Computed values

Co2Ge2Ni (space group Pmma, orthorhombic), gold substitutional on cobalt (10-fold site), substituted fraction x = 1/12 by DFT-PBEsol (remark: doubtful) -> M_tot per cell 0.925 Bohr magnetons
Ruddlesden–Popper O7Sr3Ti2 (space group I4/mmm, tetragonal), bismuth substitutional on titanium, substituted fraction x = 1/8 by DFT-HSE06 (remark: doubtful) -> M_tot per cell 0.500 Bohr magnetons, max. atomic spin moment ms 0.099 Bohr magnetons